First-principles data

rev-vdW-DF2 gives atomic I adsorbed on Ru(0001) precovered with 1.3 dmbd per nm² (1.59 nm² cell, dmbd: 2,3-dimethylbutadiene) (remark: this method missed its lab check on clean surfaces; the clean surface's cell may differ in width) a change in adsorption energy from the clean surface (positive if weaker) of 0.11 eV.